formula; symmetry; case; method; remark; γ_surf [J m-2]; experimental value
(111) Mo2 P1 surface; Fm-3m; -; r²SCAN; -; 1.7; -
(110) Ir2 Ti3 W5 surface; P4/mmm; -; r²SCAN; -; 2.8; -
(211) Al1 Fe7 surface; Im-3m; -; r²SCAN; -; 2.6; -
(201) Al1 Nb6 Ni1 surface; Pm-3; -; r²SCAN; -; 2.4; -
(221) epsilon-FeSi surface; -; -; r²SCAN; -; 2.2; -
(110) C1 Fe2 Mn3 Si1 surface; Fd-3m; -; r²SCAN; -; 2.1; -
(211) Al1 Mn1 Th1 surface; Imma; -; r²SCAN; -; 1.4; -
FeZnP2; P63/mmc; (10-12) surface; r²SCAN; -; 0.7; -
(112) Cu1 Ga1 Ni6 surface; P4/mmm; -; r²SCAN; -; 1.9; -
(023) C1 Th1 surface; Cmcm; -; r²SCAN; -; 1.1; -
(12-31) Li2 O1 surface; P-6; -; r²SCAN; perhaps lowered by a distortion; 0.8; -
(11-20) In3 S16 Sc2 Ti6 surface; R3m; -; r²SCAN; -; 0.5; -
SiO2; P6222; (11-20) surface; r²SCAN; -; 1.0; SiO2 (quartz, P3121): surface energy = 0.76 J/m² (single crystal, (11-20) face, 298 K, double cantilever cleavage)
Li2BaGe; Pmmn; (101) surface; r²SCAN; -; 0.5; -
(100) Be1 P2 Sn1 surface; I-42d; -; r²SCAN; -; 1.0; -
CaNbO3; Pnma; (100) surface; r²SCAN; -; 1.4; -
hematite (Fe2O3); -; (11-20) surface; r²SCAN; -; 1.4; Fe2O3 (R-3c): mean surface energy = 1.357 J/m²
Fe2Se3; Pmmn; (111) surface; r²SCAN; may be polar; 0.3; -
(010) Fe2 Ga1 Sm6 surface; Immm; -; r²SCAN; -; 1.1; -
SrCaFeNbO6; Cc; (11-1) surface; r²SCAN; -; 1.2; -
(110) B1 Ge1 Mn3 surface; Pm-3m; -; r²SCAN; perhaps lowered by a distortion; 1.3; -
(101) Rh2 Sb3 Y3 surface; P21/m; -; r²SCAN; -; 0.9; -
(001) B10 Be1 C4 surface; C2; -; r²SCAN; -; 2.5; -
(012) Cr1 Fe4 Mn3 Ti3 Zr1 surface; Pm; -; r²SCAN; -; 2.4; -
Co2ZnGe; P-6m2; (10-11) surface; r²SCAN; -; 1.1; -
Ba3La2V5O15; P4/mmm; (102) surface; r²SCAN; -; 1.3; -
(112) Co2 Cr1 Si2 V1 surface; Pmn21; -; r²SCAN; -; 2.4; -
(112) Al2 Fe1 Ti1 surface; I4/mmm; -; r²SCAN; -; 1.6; -
(103) Al1 In1 Mn2 Ti4 surface; P-4m2; -; r²SCAN; -; 2.0; -
(010) beta-MgMoO4 surface; -; -; r²SCAN; -; 0.5; -
(001) Ge2 Sb2 Sn1 Te2 Zn3 surface; I-4m2; -; r2SCAN+rVV10; -; 0.6; -
(101) Sb2 Sn1 Zn1 surface; I-42d; -; r2SCAN+rVV10; may be polar; 0.7; -